Formula & Symmetry & Case & Functional & Remark & Calculated band gap E$_{g}$ [eV] & lab value \\
\hline
(100) tetragonal Ba-122 surface & - & 9.8 Å film & RPBE & doubtful & 0.00 & bulk BaFe2As2 (phase not stated): band gap 0 eV (a metal, no gap) \\
AlGaInP$_{3}$ & No. 156 & - & WC & - & 0.92 & - \\
(100) zirconium orthosilicate surface & No. 119 & 5.6 Å film & HSE06@PBE & - & 4.99 & bulk ZrSiO4 (amorphous): band gap 6.0 eV \\
(001) C49 hafnium disilicide surface & - & 5.5 Å film & vdW-DF & - & 0.00 & bulk HfSi2 (Cmcm): band gap 0 eV (metallic, no gap) \\
wurtzite MgS & P63mc & (10-10) surface, 7.0 Å film & HSE06@PBE & - & 4.36 & - \\
ScGeBiTe4 & R3m & sheet, 1 layer & HSE06 hybrid DFT & - & 1.26 & - \\
Sn$_{3}$S$_{5}$Se & No. 8 & freestanding sheet, 2 layers & HSE06@PBE & - & 1.78 & - \\
IrRuV$_{2}$O$_{8}$ & No. 10 & - & DFT-LDA & - & 0.00 & - \\
CsKNa2Se2 & P-4m2 & - & RPBE & - & 1.79 & - \\
(010) SnCuAg$_{2}$ surface & No. 6 & 11.5 Å film & r2SCAN meta-GGA & - & 0.00 & - \\
defect chalcopyrite cadmium gallium selenide & - & - & revPBE & - & 1.37 & band gap 2.43 eV (defect chalcopyrite, 298 K) \\
IrRu & - & film, in (0001) orientation,, about 9 Å thick ({0001} on the underlying hexagonal axes), with Co for the outermost Ir & DFT-LDA & - & 0.00 & - \\